At the HISS level, Sr_{Hf} in ferroelectric orthorhombic hafnium dioxide (spin state with total moment 2 μB for defect charge +2 and 1 μB for defect charge +1, metastable form of the defect at charge +1) (remark: the same atoms are lower as another defect; such values missed their lab check) shows a relaxation energy (charge +2, from the geometry of charge +1) of 1.39 eV, a Huang Rhys factor (charge +2, from the geometry of charge +1) of 49, an effective phonon energy (charge +2, along the +2/+1 configuration coordinate) of 24 meV, a relaxation energy (charge +1, from the geometry of charge +2) of 1.50 eV, a Huang Rhys factor (charge +1, from the geometry of charge +2) of 51 and an effective phonon energy (charge +1, along the +2/+1 configuration coordinate) of 26 meV. At the DFT-r2SCAN level, Hf on Ga's site next to a vacancy of Ga in beta-Ga2O3 (space group C2/m) (on the Ga site with 4 O neighbours at a mean 1.84 Å and the Ga site with 4 O neighbours at a mean 1.84 Å, net spin 2 μB at charge +2 and 1 μB at charge +1) (remark: the spin is unsure; one charge is never the lowest (negative U); the pair isn't bound at some charges; such values missed their lab check) shows a relaxation energy (charge +1, from the geometry of charge +2) of 2.19 eV. At the DFT-HSE06 level, C on Si's site next to C on Si's site in beta-Si3N4 (space group P63/m) (net spin 1 μB at charge +1 and 0 μB at charge 0, in a metastable form at charge 0) (remark: the pair isn't bound at some charges; such values missed their lab check) shows a relaxation energy (charge +1, from the geometry of charge 0) of 0.96 eV, a Huang Rhys factor (charge +1, from the geometry of charge 0) of 11, an effective phonon energy (charge +1, along the +1/0 configuration coordinate) of 79 meV, a relaxation energy (charge 0, from the geometry of charge +1) of 1.02 eV, a Huang Rhys factor (charge 0, from the geometry of charge +1) of 11 and an effective phonon energy (charge 0, along the +1/0 configuration coordinate) of 87 meV. According to DD-r2SCAN, the C_{Si}–F_{C} complex in 4H-silicon carbide (Si_h–C_k site pair, total magnetization 1 μ_B (q = +2) and 0 μ_B (q = +1)) (remark: may be a broken-symmetry spin state; such values missed their lab check) has a relaxation energy (charge +2, from the geometry of charge +1) of 0.63 eV and a relaxation energy (charge +1, from the geometry of charge +2) of 0.52 eV. At the DFT-r2SCAN level, Al on Si's site next to interstitial Si in diamond cubic Si (space group Fd-3m) (net spin 1 μB at charge +2 and 0 μB at charge +1) (remark: it has rearranged away from the named sites; one charge would lose its carrier to a band; such values missed their lab check) shows a relaxation energy (charge +2, from the geometry of charge +1) of 0.01 eV, a Huang Rhys factor (charge +2, from the geometry of charge +1) of 0.29, an effective phonon energy (charge +2, along the +2/+1 configuration coordinate) of 33 meV, a relaxation energy (charge +1, from the geometry of charge +2) of 0.01 eV, a Huang Rhys factor (charge +1, from the geometry of charge +2) of 0.28 and an effective phonon energy (charge +1, along the +2/+1 configuration coordinate) of 33 meV. According to DD-r2SCAN, Cu_{Ti} in anatase titania (N↑ − N↓ equivalent to 3 μB at q = 0 and 2 μB at q = -1) (remark: the same atoms are lower as another defect; from an extrapolated curve; such values missed their lab check) has a relaxation energy (charge 0, from the geometry of charge -1) of 1.12 eV and a Huang Rhys factor (charge 0, from the geometry of charge -1) of 26. At the HISS level, the Ca_{Ga}–P_{N} complex in gallium(III) nitride (GaN) (N↑ − N↓ equivalent to 1 μB at q = 0 and 0 μB at q = -1) (remark: the pair isn't bound at some charges; such values missed their lab check) shows a relaxation energy (charge 0, from the geometry of charge -1) of 0.59 eV, a Huang Rhys factor (charge 0, from the geometry of charge -1) of 17, an effective phonon energy (charge 0, along the 0/-1 configuration coordinate) of 29 meV, a relaxation energy (charge -1, from the geometry of charge 0) of 0.62 eV, a Huang Rhys factor (charge -1, from the geometry of charge 0) of 18 and an effective phonon energy (charge -1, along the 0/-1 configuration coordinate) of 29 meV. At the DFT-r2SCAN level, B_{i} in α-quartz silicon dioxide (space group P3221, trigonal) (spin state with total moment 1 μB for defect charge +2 and 0 μB for defect charge +1, metastable form of the defect at charge +2) (remark: one charge is never the lowest (negative U); from an extrapolated curve; such values missed their lab check) shows a relaxation energy (charge +2, from the geometry of charge +1) of 1.66 eV and a Huang Rhys factor (charge +2, from the geometry of charge +1) of 48. At the HISS level, a vacancy of In next to a vacancy of O in bixbyite In2O3 (space group Ia-3) (on the In site with 6 O neighbours at a mean 2.19 Å, net spin 2 μB at charge +3 and 1 μB at charge +2) (remark: the same atoms are lower as another defect; such values missed their lab check) shows a relaxation energy (charge +3, from the geometry of charge +2) of 1.19 eV, a Huang Rhys factor (charge +3, from the geometry of charge +2) of 37, an effective phonon energy (charge +3, along the +3/+2 configuration coordinate) of 29 meV, a relaxation energy (charge +2, from the geometry of charge +3) of 1.25 eV, a Huang Rhys factor (charge +2, from the geometry of charge +3) of 35 and an effective phonon energy (charge +2, along the +3/+2 configuration coordinate) of 32 meV. At the DD-r2SCAN level, N_{O} in ordered Hf0.5Zr0.5O2 (space group Pc, monoclinic) (O site, CN = 2 Hf + 1 Zr, ⟨d⟩ = 2.11 Å, M = 1 μB (q = +2) and 0 μB (q = +1), metastable geometry for q = +1) (remark: such values missed their lab check) shows a relaxation energy (charge +2, from the geometry of charge +1) of 1.30 eV, a Huang Rhys factor (charge +2, from the geometry of charge +1) of 31, an effective phonon energy (charge +2, along the +2/+1 configuration coordinate) of 36 meV, a relaxation energy (charge +1, from the geometry of charge +2) of 1.26 eV, a Huang Rhys factor (charge +1, from the geometry of charge +2) of 34 and an effective phonon energy (charge +1, along the +2/+1 configuration coordinate) of 32 meV. According to HISS, W on Al's site in alpha-Al2O3 (space group R-3c) (net spin 0 μB at charge -3 and 1 μB at charge -4) (remark: one charge is never the lowest (negative U); an unsure charge correction; a lower state was found; from an extrapolated curve; such values missed their lab check) has a relaxation energy (charge -4, from the geometry of charge -3) of 2.89 eV. At the DFT-r2SCAN level, a vanadium substitutional on lanthanum in hexagonal lanthanum(III) oxide (N↑ − N↓ equivalent to 2 μB at q = 0 and 3 μB at q = -1) (remark: from an extrapolated curve; such values missed their lab check) shows a relaxation energy (charge -1, from the geometry of charge 0) of 1.20 eV. At the HISS level, Zn on Ge's site in rutile GeO2 (space group P42/mnm) (net spin 2 μB at charge 0 and 1 μB at charge -1, in a metastable form at charge 0) (remark: a lower electronic state was found; such values missed their lab check) shows a relaxation energy (charge 0, from the geometry of charge -1) of 1.64 eV, a Huang Rhys factor (charge 0, from the geometry of charge -1) of 42, an effective phonon energy (charge 0, along the 0/-1 configuration coordinate) of 35 meV, a relaxation energy (charge -1, from the geometry of charge 0) of 1.59 eV, a Huang Rhys factor (charge -1, from the geometry of charge 0) of 42 and an effective phonon energy (charge -1, along the 0/-1 configuration coordinate) of 33 meV. At the DFT-r2SCAN level, the N_{O}–H_{i} complex in zinc(II) oxide (ZnO) (N↑ − N↓ equivalent to 1 μB at q = +3 and 0 μB at q = +2) (remark: one charge is never the lowest (negative U); the pair isn't bound at some charges; one charge would lose its carrier to a band; from an extrapolated curve; such values missed their lab check) shows a relaxation energy (charge +3, from the geometry of charge +2) of 0.76 eV and a Huang Rhys factor (charge +3, from the geometry of charge +2) of 24. At the HISS level, Sc on Zr's site in monoclinic ZrO2 (space group P21/c) (net spin 1 μB at charge 0 and 0 μB at charge -1) (remark: the same atoms are lower as another defect; from an extrapolated curve; such values missed their lab check) shows a relaxation energy (charge 0, from the geometry of charge -1) of 1.40 eV and a Huang Rhys factor (charge 0, from the geometry of charge -1) of 33. According to DFT-r2SCAN, the Hf_{In}–W_{In} complex in monoclinic IGZO (InGaZnO4) (space group P2/m, monoclinic) (ordered cation arrangement, In site with 6 O at 2.19 Å average plus In site with 6 O at 2.19 Å average, magnetization 1 μB in charge state +3, 2 μB in charge state +2, metastable geometry in charge state +2) (remark: the pair isn't bound at some charges; such values missed their lab check) has a relaxation energy (charge +3, from the geometry of charge +2) of 0.86 eV, a Huang Rhys factor (charge +3, from the geometry of charge +2) of 36, an effective phonon energy (charge +3, along the +3/+2 configuration coordinate) of 19 meV, an effective phonon energy (charge +2, along the +3/+2 configuration coordinate) of 21 meV and an emission width at 0 K (hole capture at charge +2) of 0.38 eV.